{"compound": "NbTa", "space_group": "Pm-3m", "method": "DFT-LDA", "remark": "without LO-TO splitting", "top zone-centre optical mode [cm-1]": 199}